DFT results

At the PW91 level, Eu<sub>3</sub>FeO (Pm-3m) shows a largest local magnetic moment (spin contribution) of 7.286 μ_B. According to MACE-MPA-0 (machine-learned potential), AgSbS<sub>2</sub> (R3m) has a lowest zone-center optical phonon frequency (negative if imaginary) of 36.99 cm^-1.